First-principles data

Zr2SiN4 in Pm by DFT-PBEsol (remark: doubtful) → electron effective mass m* 0.75 m_0